Computed values

PBE0-D3(BJ) on r2SCAN+rVV10 geometries predicts that one H2O molecule in borophosphosilicate glass (Si28B6P4O75, B:P:Si = 3:2:14) (bottleneck ring of one model cell (5 Si, 1 B, 1 P, 7 O), center-to-nearest-atom distance 2.12 Å in the undisturbed glass, minimum contact distance 1.91 Å (H···O)) (remark: not checked against measurements; the glass is a bond-switching model; a lower path may be missing) has a barrier to permeation (highest point of the easiest path through the glass, relative to the free gas) of 0.13 eV and a barrier to diffusion (highest point of the easiest path through the glass, relative to the lowest site) of 0.73 eV.
HSE06 gives a Rh_Ge center in Ge (spin state with total moment 1 μB for defect charge 0 and 0 μB for defect charge -1) (remark: such energies were too low in their lab check) a vertical emission energy if radiative (electron capture at charge 0) of 0.18 eV, a vertical photoionization energy (electron release from charge -1) of 0.54 eV, a vertical emission energy if radiative (hole capture at charge -1) of 0.25 eV and a vertical photoionization energy (hole release from charge 0) of 0.62 eV.
rev-vdW-DF2 predicts that an ordered monolayer of the sulfonic acid C8H18O3S (R-SO3H → RSO3* + H*, R = octyl, H* on a surface anion) on bare monoclinic ZrO2(-111) (2.25 molecules per nm², 1 per cell) (remark: this kind of calculation missed its lab check; such tilts were far too large) has a tilt of the tails from the surface normal of 68 degrees.
PBE0-D3(BJ)//ωB97X-D3(BJ) predicts that gaseous RuBr2(CO) (name: dibromo(carbonyl)ruthenium) (remark: the singlet is spin-contaminated, so the true gap may differ much) has an electronic energy of the singlet relative to the triplet of 0.26 eV.
rev-vdW-DF2//r2SCAN+rVV10 predicts that a neutral As atom on Si's site in clean adatom-covered Si(111)-(2×2) surface (1.54 nm² surface cell) (remark: r2SCAN+rVV10 missed its lab check) has a segregation energy from the sixth atomic layer to an adatom's place (negative if favourable) of -0.80 eV, a segregation energy from the sixth atomic layer to the top atomic layer (a site that bears an adatom) (negative if favourable) of -0.63 eV, a segregation energy from the sixth atomic layer to the top atomic layer (a threefold site) (negative if favourable) of -1.34 eV, a segregation energy from the sixth atomic layer to the second atomic layer (negative if favourable) of -0.30 eV and a segregation energy from the sixth atomic layer to the third atomic layer (negative if favourable) of -0.20 eV.
ωB97M(2) with measured sublimation enthalpies and rev-vdW-DF2's formation energy of the solid gives the reaction Co(CO)3(NO)(g) + 2 SiH3N(CH3)2(g) → CoSi2(s) + CH3NCH2(g) + HCN(g) + 4 CO(g) + 6 H2(g) + 1/2 N2(g) (remark: the same calculation in ωB97M-V missed its lab check) a reaction enthalpy at 298 K of 3.84 eV.
DLPNO-CCSD(T)/CBS//B3LYP-D4 plus ωB97M-V/SMD solvation predicts that the aqueous cleavage of the Si-N bond of SiH3-NHSiH3 (a cluster model of hydrogen-rich nitride or polysilazane) by F⁻ (1 M etchant, 3 more waters treated explicitly, associative channel) (remark: this method missed its lab check) has a Gibbs energy of the reactant complex relative to the separated reactants (25 °C) of 24.8 kJ/mol, a Gibbs energy of the first transition state relative to the separated reactants (Si-F forms, 25 °C) of 46.5 kJ/mol, a Gibbs energy of the first intermediate relative to the separated reactants (adduct, 25 °C) of 42.7 kJ/mol, a Gibbs energy of the second transition state relative to the separated reactants (H transfer, 25 °C) of 70.8 kJ/mol, a Gibbs energy of the second intermediate relative to the separated reactants (adduct, 25 °C) of 58.7 kJ/mol and a Gibbs energy of the product complex relative to the separated reactants (25 °C) of 18.3 kJ/mol.
PBEsol gives polar orthorhombic (Pca21) Hf0.5Zr0.5O2 with Sc on 6.25% of the cation sites and compensating vacancies on 1.56% of the O sites (clamped to the polar phase's (001) plane at +2% biaxial strain, in its own lowest orientation, one quasi-random Hf15Zr15Sc2O63 cell) (remark: not checked against measurements) a shortest edge of the pseudocubic cell of 4.974 Å, a middle edge of the pseudocubic cell of 5.135 Å and a longest edge of the pseudocubic cell of 5.338 Å.
r2SCAN gives Mo on Ru's site in amorphous Ru50Ti50 (mean over sites) (remark: not checked against measurements; a learned potential made the glass) a substitution energy (against bulk Mo and bulk Ru) of 0.94 eV.
ωB97M-V/SMD//B3LYP-D4 with no outer waters gives aqueous [Al(C2H6O7P2)(H2O)5]⁺ (octahedral, singlet, ligand bound by 1 phosphoryl O, protonated at alcohol O and phosphoryl O ×2; ligand, in any protonation state: 1-hydroxyethane-1,1-diphosphonate) an intrinsic atomic orbital charge on Al of 1.51 e, an intrinsic atomic orbital charge on the 1-hydroxyethane-1,1-diphosphonate ligand of -1.38 e, a mean intrinsic atomic orbital charge per water ligand of 0.17 e and an intrinsic atomic orbital charge on the most positive H of 0.454 e.
r2SCAN on r2SCAN+rVV10 geometries gives an O atom (bonded to N) of intact adsorbed NO on ruthenium (0001) bearing a complete H adlayer in the fcc positions (surface concentration Γ = 0.99 nm⁻²) (remark: a bond of the surface opens) a Bader charge of O (ground state) of -0.45 e, a Bader charge of O (with the core hole, counting its charge) of -0.45 e and an adsorbate's gain of Bader electrons with the core hole (which overstates the charge transfer) of 0.94.
r2SCAN+rVV10 predicts that the etch step *Al + *OH + HCl(g) + H2O(g) → *Al-Cl + H2O(g) + H2O(g) (HCl turning OH into H2O, with H2O as the proton's relay) on hydroxylated (0001) surface of α-Al2O3 with a bridging OH density of 15.3 nm⁻² (1.37 nm² surface cell) (remark: not checked against measurements) has a reaction energy (from the separated reactants to the separated products) of 0.36 eV, a reaction energy (from the separated reactants to the adsorbed products, before desorption) of -0.78 eV and a desorption energy of both gaseous products of 1.13 eV.